Simulation summary

Q: What does r2SCAN+rVV10 give for Cd₂MnI₅Cl in #8?
A: The maximum zone-centre vibrational frequency of the computational cell is 198.8 cm⁻¹, the largest on-site spin moment is 4.523 μ_B and the energy of mixing ΔE_mix (reference states: Cd₂MnI₆ and Cd₂MnCl₆, both in space group P-31m) is 11.69 meV per atom.

Task: estimate the GGA-PBEsol result for LaRh₂B₂P in #139.
Answer: average DOS within approximately ±0.2 eV of the Fermi level 0.122 states/eV per atom, shear modulus (VRH average) 36.82 GPa, E_VRH 102.5 GPa, elastic constant C11 291.8 GPa, elastic constant C12 159.8 GPa and elastic constant C13 86.23 GPa